Calculated properties

r²SCAN gives vanadium mononitride (Fm-3m, no. 225) (under uniaxial tension along [111], all other stress components relaxed) (remark: in r2SCAN the structure is unstable, or nearly so, even before it's strained) a lateral strain normal to both the tensile axis and [1-10] at 30% elongation of -7.4 %, a lateral strain normal to both the tensile axis and [1-10] at 32.5% elongation of -7.8 %, a lateral strain normal to both the tensile axis and [1-10] at 35% elongation of -8.0 %, a lateral strain normal to both the tensile axis and [1-10] at 37.5% elongation of -8.2 %, a lateral strain normal to both the tensile axis and [1-10] at 40% elongation of -8.4 % and a lateral strain normal to both the tensile axis and [1-10] at 42.5% elongation of -8.6 %.
r²SCAN gives hafnium mononitride (Fm-3m, no. 225) (under uniaxial tension along [110], all other stress components relaxed) a lateral strain normal to both the tensile axis and [001] at 15% elongation of -4.5 % and a lateral strain normal to both the tensile axis and [001] at 17.5% elongation of -4.8 %.
r²SCAN gives niobium disilicide (P6222, no. 180) (C40 structure, uniaxial tension along [0001], all other stress components relaxed) (remark: past the first instability in r2SCAN) a transverse strain ε_[2-1-10] under an applied tensile strain of 17.5% of -2.5 %, a transverse strain ε_[2-1-10] under an applied tensile strain of 20% of -2.8 % and a transverse strain ε_[2-1-10] under an applied tensile strain of 22.5% of -3.1 %.
r²SCAN predicts that an ordered alloy with vanadium at a site fraction x = 1/16 on the molybdenum sublattice of molybdenum (Im-3m, no. 229) (Mo15V (Pm-3m), neutral cell, [100] uniaxial tension with lateral and shear stresses relaxed) has a lateral strain normal to both the tensile axis and [010] at 1% elongation of -0.2 %, a lateral strain normal to both the tensile axis and [010] at 2.5% elongation of -0.6 %, a lateral strain normal to both the tensile axis and [010] at 5% elongation of -1.2 %, a lateral strain normal to both the tensile axis and [010] at 7.5% elongation of -1.8 %, a lateral strain normal to both the tensile axis and [010] at 10% elongation of -2.4 % and a lateral strain normal to both the tensile axis and [010] at 12.5% elongation of -3.2 %.
r2SCAN+rVV10 predicts that molybdenum(IV) sulfide (P63/mmc, no. 194) (2H, tensile loading ∥ [10-10], uniaxial stress state) has a lateral strain normal to both the tensile axis and [-12-10] at 15% elongation of -2.3 %, a lateral strain normal to both the tensile axis and [-12-10] at 17.5% elongation of -2.7 %, a lateral strain normal to both the tensile axis and [-12-10] at 20% elongation of -3.0 %, a lateral strain normal to both the tensile axis and [-12-10] at 22.5% elongation of -3.4 %, a lateral strain normal to both the tensile axis and [-12-10] at 25% elongation of -3.7 % and a lateral strain normal to both the tensile axis and [-12-10] at 27.5% elongation of -4.0 %.
GGA-PBEsol predicts that trinickel aluminide (Pm-3m, no. 221) (L1_2 phase, under uniaxial tensile stress along [111]) (remark: past the first instability in PBEsol) has a lateral strain normal to both the tensile axis and [1-10] at 27.5% elongation of -2.9 % and a lateral strain normal to both the tensile axis and [1-10] at 30% elongation of -3.0 %.
r²SCAN predicts that RuSi (Pm-3m) (under a constant hydrostatic tension of 2 GPa, in tension along [111], other stresses relaxed, stress and strain counted from the hydrostatic state) (remark: past the first instability in r2SCAN) has a transverse strain ε_[1-10] under an applied tensile strain of 7.5% of -2.2 %, a transverse strain ε_[1-10] under an applied tensile strain of 10% of -2.9 %, a transverse strain ε_[1-10] under an applied tensile strain of 12.5% of -3.4 %, a transverse strain ε_[1-10] under an applied tensile strain of 15% of -4.0 %, a transverse strain ε_[1-10] under an applied tensile strain of 17.5% of -4.6 % and a transverse strain ε_[1-10] under an applied tensile strain of 20% of -5.1 %.
r²SCAN gives GaSb (F-43m) (in tension along [111], other stresses relaxed) a transverse strain ε_[1-10] under an applied tensile strain of 1% of -0.2 %, a transverse strain ε_[1-10] under an applied tensile strain of 2.5% of -0.4 %, a transverse strain ε_[1-10] under an applied tensile strain of 5% of -0.7 %, a transverse strain ε_[1-10] under an applied tensile strain of 7.5% of -1.0 %, a transverse strain ε_[1-10] under an applied tensile strain of 10% of -1.2 % and a transverse strain ε_[1-10] under an applied tensile strain of 12.5% of -1.4 %.
r²SCAN gives a periodically ordered alloy containing 1 Ir_Ti per 8 Ti lattice sites in titanium mononitride (Fm-3m, no. 225) (neutral Ti7IrN8 cell of symmetry Fm-3m, in tension along [100], other stresses relaxed) a lateral strain normal to both the tensile axis and [010] at 1% elongation of -0.3 %, a lateral strain normal to both the tensile axis and [010] at 1.75% elongation of -0.5 %, a lateral strain normal to both the tensile axis and [010] at 2.5% elongation of -0.8 %, a lateral strain normal to both the tensile axis and [010] at 5% elongation of -1.4 %, a lateral strain normal to both the tensile axis and [010] at 7.5% elongation of -2.0 % and a lateral strain normal to both the tensile axis and [010] at 10% elongation of -2.4 %.
r²SCAN predicts that platinum dialuminide (Fm-3m, no. 225) (C1 fluorite lattice, compression ∥ [111], all other σij = 0) (remark: past the first instability in r2SCAN) has a transverse strain ε_[1-10] under an applied compressive strain of 8% of 2.8 %, a transverse strain ε_[1-10] under an applied compressive strain of 10% of 3.5 %, a transverse strain ε_[1-10] under an applied compressive strain of 12% of 4.2 %, a transverse strain ε_[1-10] under an applied compressive strain of 14% of 4.9 %, a transverse strain ε_[1-10] under an applied compressive strain of 16% of 5.6 % and a transverse strain ε_[1-10] under an applied compressive strain of 18% of 6.3 %.
r²SCAN predicts that zirconium mononitride (Fm-3m, no. 225) (under uniaxial tension along [221], all other stress components relaxed) has a lateral strain normal to both the tensile axis and [1-10] at 15% elongation of -2.9 %, a lateral strain normal to both the tensile axis and [1-10] at 17.5% elongation of -3.4 %, a lateral strain normal to both the tensile axis and [1-10] at 20% elongation of -3.9 %, a lateral strain normal to both the tensile axis and [1-10] at 22.5% elongation of -4.4 %, a lateral strain normal to both the tensile axis and [1-10] at 25% elongation of -4.8 % and a lateral strain normal to both the tensile axis and [1-10] at 27.5% elongation of -5.3 %.
r²SCAN predicts that titanium monoaluminide (P4/mmm, no. 123) (L1₀, uniaxial tension along [110], other stresses relaxed) (remark: past the first instability in r2SCAN) has a transverse strain ε_[001] under an applied tensile strain of 7.5% of -3.7 %, a transverse strain ε_[001] under an applied tensile strain of 10% of -5.2 %, a transverse strain ε_[001] under an applied tensile strain of 12.5% of -6.8 %, a transverse strain ε_[001] under an applied tensile strain of 13.9% of -7.8 %, a transverse strain ε_[001] under an applied tensile strain of 15% of -8.5 % and a transverse strain ε_[001] under an applied tensile strain of 15.6% of -9.0 %.
r²SCAN gives titanium disilicide (P6222, no. 180) (C40 structure, uniaxial tension along [0001], all other stress components relaxed) a transverse strain ε_[2-1-10] under an applied tensile strain of 1% of -0.1 %, a transverse strain ε_[2-1-10] under an applied tensile strain of 2.5% of -0.2 %, a transverse strain ε_[2-1-10] under an applied tensile strain of 5% of -0.4 %, a transverse strain ε_[2-1-10] under an applied tensile strain of 7.5% of -0.5 % and a transverse strain ε_[2-1-10] under an applied tensile strain of 10% of -0.7 %.
r²SCAN gives diplatinum silicide (I4/mmm, no. 139) (under uniaxial tension along [001], all other stress components relaxed) (remark: past the first instability in r2SCAN) a transverse strain ε_[100] under an applied tensile strain of 17.5% of -4.0 %, a transverse strain ε_[100] under an applied tensile strain of 20% of -4.4 %, a transverse strain ε_[100] under an applied tensile strain of 22.5% of -4.8 %, a transverse strain ε_[100] under an applied tensile strain of 25% of -5.1 %, a transverse strain ε_[100] under an applied tensile strain of 27.5% of -5.4 % and a transverse strain ε_[100] under an applied tensile strain of 30% of -5.7 %.
r²SCAN predicts that an ordered alloy with Be on 1 of 16 W sites in W (Im-3m) (neutral W15Be cell of symmetry Pm-3m, in tension along [100], other stresses relaxed) has a lateral strain normal to both the tensile axis and [010] at 15% elongation of -4.8 % and a lateral strain normal to both the tensile axis and [010] at 17.5% elongation of -5.8 %.
r²SCAN gives ZrB2 (P6/mmm) (AlB2-type structure, in tension along [2-1-10], other stresses relaxed) (remark: past the first instability in r2SCAN) a lateral strain normal to both the tensile axis and [0001] at 27.5% elongation of -0.8 %, a lateral strain normal to both the tensile axis and [0001] at 30% elongation of -1.1 % and a lateral strain normal to both the tensile axis and [0001] at 32.5% elongation of -1.5 %.